{"formula": "reaction MoHCp(CO)* → MoH(Cp)* + CO* on Mo(110)", "xc": "optB88-vdW//rev-vdW-DF2", "remark": "the same calculation in rev-vdW-DF2 missed its lab check; only an estimate, as no saddle converged; further bonds break past the saddle", "activation energy from the adsorbed reactant [eV]": 0.91}
{"formula": "surface dissociation step TiI3* + * → TiI2* + I* on Si/Ti-terminated Ti5Si3(0001)", "xc": "RPBE//rev-vdW-DF2", "remark": "its magnetic state may differ from rev-vdW-DF2's; the saddle is mainly another motion than the bond's breaking", "activation energy from the adsorbed reactant [eV]": 0.08}
{"formula": "elementary step W(CO)2* + * → W(CO)* + CO* on tetragonal WSi2(112) with Si termination", "xc": "optB88-vdW//rev-vdW-DF2", "remark": "the same calculation in rev-vdW-DF2 missed its lab check", "activation energy from the adsorbed reactant [eV]": 1.39}
{"formula": "the reaction Mo(N(CH3)2)* → Mo(CH3NCH2)* + H* on Mo/N-terminated β-Mo2N(001)", "xc": "r2SCAN+rVV10//rev-vdW-DF2", "remark": "the same calculation in rev-vdW-DF2 missed its lab check; the barrier may be too low, as DFT didn't follow the whole path", "activation energy from the adsorbed reactant [eV]": 0.89}
{"formula": "dissociation of adsorbed CH3N(C)CH2CN(CH3)CH3 into adsorbed CH3N(C)CH2CN(CH2)CH3 and H on Ni(111)", "xc": "r2SCAN+rVV10//rev-vdW-DF2", "remark": "the same calculation in rev-vdW-DF2 missed its lab check", "activation energy from the adsorbed reactant [eV]": 0.84}
{"formula": "decomposition of adsorbed Al(CH3CH(CH2)CH3)Cl2 to surface-bound Al(CH3CH(CH2)CH3)Cl and one Cl adatom on the Al-terminated (110) surface of Al3Ti", "xc": "optB88-vdW//rev-vdW-DF2", "remark": "the same calculation in rev-vdW-DF2 missed its lab check; the top lies below the separated reactants or products", "activation energy from the adsorbed reactant [eV]": 0.22, "apparent activation energy relative to the gas-phase reactant [eV]": -1.72}
{"formula": "reaction Ru(PhEt)(chd)* → Ru(PhEt)* + chd* on Ru(10-15)", "case": "PhEt: ethylbenzene, chd: 1,3-cyclohexadiene", "xc": "RPBE//rev-vdW-DF2", "remark": "a bond is so stretched that an adsorbate may be little more than its pieces", "activation energy from the adsorbed reactant [eV]": 0.65}
{"formula": "dissociation of adsorbed CH2CN into CHCN* and H* on Si-terminated CoSi2(111)", "xc": "RPBE//rev-vdW-DF2", "activation energy from the adsorbed reactant [eV]": 0.88}
{"formula": "dissociation of adsorbed Si3H8 to adsorbed SiH3SiH2 and SiH3 on Sc/Si-terminated ScSi(010) (c < a < b setting)", "xc": "optB88-vdW//rev-vdW-DF2", "remark": "the same calculation in rev-vdW-DF2 missed its lab check; it probably has a faster way to split", "activation energy from the adsorbed reactant [eV]": 0.05, "apparent activation energy relative to the gas-phase reactant [eV]": -2.17}
{"formula": "the reaction COOH* → CO* + OH* on Si-terminated NiSi2(111)", "xc": "rev-vdW-DF2", "remark": "this method missed its lab check", "activation energy from the adsorbed reactant [eV]": 0.64}
{"formula": "the reaction NbH(Cp)* → Nb(Cp)* + H* on Si-terminated NbSi2(10-12)", "xc": "rev-vdW-DF2", "remark": "this method missed its lab check", "activation energy from the adsorbed reactant [eV]": 0.54}
{"formula": "the reaction SiHI2* → SiI2* + H* on Ru/Si-terminated CsCl-type RuSi(110)", "xc": "optB88-vdW//rev-vdW-DF2", "remark": "the same calculation in rev-vdW-DF2 missed its lab check", "activation energy from the adsorbed reactant [eV]": 0.80}